Compound  System  Theory  Remark  Harmonic arsenic–magnesium stretch constant for the 6 closest magnesium atoms [eV/Å²]
MgO (magnesium oxide)  As$_{O}$ defect, charge-neutral, 1 unpaired spin  GGA-PBEsol  sensitive to a small gap between the defect's levels  10.3